Computed values

At the GGA-PBEsol level, BaSrHfTiO6 (I-4) shows an average volume per atom of 13.1 Å³/atom.
According to SevenNet-0 (machine-learned potential), BaSrZr2O6 (P4/mmm) has an average volume per atom of 15.1 Å³/atom.